DFT results

low quartz (silicon dioxide), As-B pair (As_Si–B_Si), charge -1, spin 1/2, about C1 symmetry, nucleus: O with 1 Si at 1.61 Å and 1 As at 1.76 Å, 1.76 Å from the atom with the most spin by HSE06 (remark: this charge is never the stable one) => ¹⁷O Fermi contact term -20.3 MHz, anisotropic ¹⁷O hyperfine coupling constant b (A∥ = a + 2b) -5.00 MHz, ¹⁷O CQ -7.76 MHz, asymmetry of the EFG tensor 0.35, Voronoi spin population of the atom 0.026 electrons, l = 0 projected spin population in the atom's PAW sphere 0.002 electrons
m-hafnia, S incorporated on the O sublattice (S_O), charge -1, spin 1/2, on the O site with 3 Hf at a mean 2.08 Å, about C1 symmetry, nucleus: O with 4 Hf at 2.13 to 2.27 Å, 2.14 Å from the atom with the most spin by DD-PBE0 on HSE06 geometries => ¹⁷O Fermi contact term 0.54 MHz, anisotropic ¹⁷O hyperfine coupling constant b (A∥ = a + 2b) -6.14 MHz, ¹⁷O CQ -0.34 MHz, Voronoi spin population of the atom 0.075 electrons